First-principles data

Formula & Space group & Functional & Result \\
\hline
YNi4P2 & R-3m & DFT (r2SCAN) & mean Bader atomic volume of yttrium 14.5 Å3; mean Bader atomic volume of nickel 11.2 Å3; mean Bader atomic volume of phosphorus 16.5 Å3 \\
TaSe4 & P4/mcc & DFT (r2SCAN) & mean Bader atomic volume of tantalum 13.0 Å3; mean Bader atomic volume of selenium 25.3 Å3 \\